{"formula": "Cd1 Hg1 S2", "sg": "P-4m2", "xc": "HSE06", "remark": "doubtful: it includes the strain energy of another functional's geometry", "energy relative to the composition-weighted average of CdS and HgS in their F-43m forms [meV atom⁻¹]": 0.617}
{"formula": "Cd3 Hg1 S4", "sg": "P-43m", "xc": "AM05", "energy relative to the composition-weighted average of CdS and HgS in their F-43m forms [meV atom⁻¹]": 1.141}